First-principles data

At the GFN1-xTB (tight binding) level, ordered MoS₀.₅Se₁.₅ [P3m1] (+1.5% (0001) biaxial strain) (remark: doubtful: it relaxed to a cell whose proportions differ from the given one's by over 8%) shows a cell volume per atom of 20 Å³/atom. According to PET-OMAD-S (machine-learned potential), BeMg₃S₄ [I-42m] (in the BeCd₃S₄ lattice) has a single-crystal elastic constant C44 of 32.23 GPa, a ν (Hill average) of 0.286, a longitudinal wave speed c_L in a polycrystal of 6.346 km s⁻¹, an isotropic aggregate V_S of 3.472 km s⁻¹ and an elastic Debye temperature θ_D of 414.4 K. At the r2SCAN+rVV10 level, W₂B₃ [Cmcm] shows a calculated E_g of 0.0 eV. According to DFT-PBEsol, U2RuC2 [I4/mmm] has a cell volume per atom of 14 Å³/atom. At the DFT-r2SCAN level, Ge₂N₂O [Cmc2₁] (+1.12% [100]/[010] shear strain) shows a calculated minimum direct energy gap of 3.462 eV. According to DFT-HSE06, GeSeS [P4/mbm] has a mean density of states in a window of roughly ±0.4 eV centred on E_F of 0.045 states/eV per atom. According to PET-MAD-S 1.6 (machine-learned potential), Pt₃Ag₅ [P4/mmm] has a ΔH_f of 0.0 eV per atom. According to DD-RSH-CAM, LaCuS₂ [P6₃/mmc] has a calculated minimum direct energy gap of 4.326 eV and a median optical transition energy E_med of 7.867 eV. At the DFT-r2SCAN level, ordered Mg₁.₅Hg₀.₅Ag [P4/mmm] shows a mean density of states in a window of roughly ±0.2 eV centred on E_F of 0.280 states/eV per atom. At the GW (G₀W₀@PBEsol) level, GaAl₄BP₆ [Cm] (uniaxial strain ∥ [010]: +2%) shows a calculated E_g of 1.8 eV. At the r2SCAN+D3(BJ) level, CBrN [Pmmn] (+0.8% (010) biaxial strain) shows a cell volume per atom of 22 Å³/atom. At the GFN1-xTB (tight binding) level, ordered In₀.₅Al₀.₅P [P-4m2] shows a cell volume per atom of 24 Å³/atom. According to DFT-PBEsol, KCd2Mg2As3 [R-3m] has a ΔH_f of -0.4 eV per atom. According to DFT-PBEsol, ordered Mg₀.₅Hg₀.₅S [Pmc2₁] has a calculated E_g of 1.2 eV. According to rVV10, C16H11BrO [P1] (remark: doubtful) has an effective mass of electrons of 5.76 m_e. According to v2-sregTM, Co3AsO8 [R-3m] (at 20 GPa) has a mean density of states in a window of roughly ±0.4 eV centred on E_F of 0.492 states/eV per atom, a spin polarization around the Fermi energy of -80.69 % and a largest atomic spin magnetic moment of 0.519 Bohr magnetons.